Simulation summary

We ran DD-RSH-CAM on Ge on Al's site in α-AlF3 [R-3c] and found that its nearest-neighbor Ge-F distance (charge state +1) is 1.75 Å, its off-center distance of the Ge dopant, charge state +1 is 0.00 Å, its nearest-neighbor Ge-F distance (charge state -1) is 2.10 Å and its off-center distance of the Ge dopant, charge state -1 is 0.01 Å. We ran DD-RSH-CAM on germanium replacing yttrium in orthorhombic yttrium trifluoride [Pnma] and found that its nearest-neighbor Ge-F distance (charge state -3) is 2.23 Å and its off-center distance of the Ge dopant, charge state -3 is 0.72 Å.